Calculated properties

- surface decomposition of AlHCl2* to AlCl2* + H* on the Al termination of NiAl(100): RPBE//rev-vdW-DF2 forward activation barrier from the adsorbed reactant 0.25 eV, apparent activation energy relative to the gas-phase reactant -1.54 eV
- hydroxylated α-cristobalite SiO2(101) (single silanols, 4.9 OH/nm²), band of the C-H stretch of CH2 bonded to C and N (the 2nd highest in wavenumber of 3 such; one mode per cell) at the reacting site after the step O-H* + SiMe3(NC4H8) → O-SiMe2(NC4H8)* + CH4, computational cell 1.6 nm² in area: PBEsol (remark: such values missed their lab check in r2SCAN+rVV10; the product may have lower forms) harmonic frequency ω 3009 cm⁻¹